Simulation summary

Crystal, Space group, Case, Method, Remark, Result
ScGe2SbTe5, "P3m1, No. 156", under 4 GPa, rev-vdW-DF2, -, dilatation ΔV/V -7.363 %
GaIn2P2As, "P3m1, No. 156", -, PBEsol, -, incompressibility 66 GPa
TiHfSi4, "Amm2, No. 38", -0.75% uniaxial deformation along [100], LDA (VWN), -, electronic density of states near the Fermi level (within about 0.2 eV) 0.242 states/eV per atom
Ga2InP2As, "Imm2, No. 44", -, PBE, -, calculated VBM–CBM gap 0.47 eV
GaAlCu2O4, "P-3m1, No. 164", -, PBEsol, -, volume per atom 10.4 A^3/atom
Mo2ZrHfN4, "Pmm2, No. 25", "ordered, space group Pmm2, 46% unlike pairs", PBEsol, -, lattice parameter a 2.978 Å; b-axis lattice constant 5.536 Å; c 5.157 Å; mass density 10.11 g cm⁻³; mean NN distance 2.172 Å
WMo3S8, Imm2, -0.5% biaxial strain in the (010) plane, GFN1-xTB (tight binding), doubtful: it relaxed to a cell whose proportions differ from the given one's by over 8%, calculated VBM–CBM gap 1.12 eV
AlGa2InAs4, "Pm, No. 6", -, PET-OMat-S (machine-learned potential), -, volume per atom 25.2 A^3/atom
VHfCs2Br6, "P-3m1, No. 164", -, PBEsol, -, electronic density of states near the Fermi level (within about 0.2 eV) 0.371 states/eV per atom; spin polarisation in the vicinity of the Fermi level -78.35 %; max. atomic spin moment ms 1.685 μ_B
rock-salt RbH, Fm-3m, -0.75% biaxial strain in the (001) plane, PET-MAD-S 1.6 (machine-learned potential), without LO-TO splitting, highest-frequency Γ mode without LO–TO splitting 462 cm^-1
TiZrTe4, -, "atomically thin sheet, in-plane εxx = εyy = -3%", LDA, -, WF 4.97 eV
NbTaY2O8, "C2, No. 5", -1.2% uniaxial deformation along [100], MACE-MPA-0 (machine-learned potential), -, "strain energy 0.966 meV/atom; σ (uniaxial, tension positive) -2.064 GPa"